Simulation summary

| compound | system | functional | remark | result |
|---|---|---|---|---|
| Ge(100)-(2×1), with one OH and one H on each dimer, and every OH on the same side of the row | reaction O-H* + TiCl4 → O-TiCl3* + HCl (first ligand exchange), 1.28 nm² cell | HSE06-D3(BJ)//r²SCAN+rVV10 with a ωB97M-V cluster correction | not checked against measurements | E_ads of the unreacted molecule (negative = bound) -1.33 eV; reaction energy ΔE, separated reactants → separated products -0.77 eV; energy change from separated reactants to products still adsorbed on the surface -1.02 eV; energy of desorption of the gaseous product 0.25 eV |
| β-Si3N4(0001) with 6.0 Cl and 6.0 NH per nm² | etch step (*N)2(*NH)SiCl + HF(g) → (*N)2SiClF + *NH2 (HF breaking the Si-N back bond (to *NH)), 1.50 nm² cell | rev-vdW-DF2//r²SCAN+rVV10 | not checked against measurements | adsorption energy ΔE_ads of the unreacted species (more negative = more strongly bound) -0.14 eV |
| a-SiO₂ surface, F surface density 4.1 nm⁻² | ligand transfer F* + Ga(CH3)3 → CH3* + GaF(CH3)2, which hands CH3 to a top Si atom (originally bonded to 3 O and 1 F), simulation cell with a 1.45 nm² cross-section parallel to the surface | ωB97M-V//r²SCAN+rVV10 | not checked against measurements; one patch of a glass that a learned potential made; the surface is metastable, as it has a lower form | adsorption energy E_ads prior to reaction, with negative values for exothermic adsorption -0.63 eV; overall reaction energy, separated reactants to separated products 0.07 eV; reaction energy with products still adsorbed, relative to the separated reactants -0.53 eV; ΔE_des of the gaseous product 0.59 eV |
| Si(110) with a monolayer of H (one on each outermost Si atom) | etch step (*Si)(*SiH)2SiBr + H2O(g) → (*Si)(*SiH)SiBr(OH) + *SiH2 (H2O breaking the Si-Si chain bond), computational cell spanning 1.25 nm² in the surface plane | HSE06-D3(BJ)//r²SCAN+rVV10 | not checked against measurements | adsorption energy ΔE_ads of the unreacted species (more negative = more strongly bound) -0.17 eV; energy change on forming the product from the separated reactants 0.76 eV |
| a-Al₂O₃ surface, F surface density 7.2 nm⁻² | ligand transfer F* + Ga(NMe2)3 → NMe2* + GaF(NMe2)2, which hands NMe2 to a top Al atom (originally bonded to 2 O and 2 F), simulation cell with a 1.11 nm² cross-section parallel to the surface | RPBE//r²SCAN+rVV10 | not checked against measurements; one patch of a glass that a learned potential made; the surface is metastable, as it has a lower form | adsorption energy E_ads prior to reaction, with negative values for exothermic adsorption -0.45 eV; overall reaction energy, separated reactants to separated products 0.38 eV; reaction energy with products still adsorbed, relative to the separated reactants 0.32 eV; ΔE_des of the gaseous product 0.07 eV |
| otherwise clean AlSb(110) surface | reaction PH3(g) + Cl* → PH2* + HCl(g) (exchange with a surface group; the molecule's H atom bonds to the surface group's Cl atom, and the rest of the molecule stays on the surface) at a surface Al atom, H* on an Sb next to the site, 1.61 nm² cell | r²SCAN+rVV10 | not checked against measurements | E_ads of the unreacted molecule (negative = bound) -1.17 eV; reaction energy ΔE, separated reactants → separated products 1.13 eV |